DFT results

Crystal & Space group & Functional & Result \\
\hline
Tl2PdBrCl3 & Amm2 & r2SCAN+rVV10 & me* along c 0.59 m_e; conduction-band effective mass along b 0.66 m_e; electron mass parallel to the a-axis 3.6 m_e \\
C12H12CdO6 & C222_1 & HSE & theoretical energy band gap 3.3 eV \\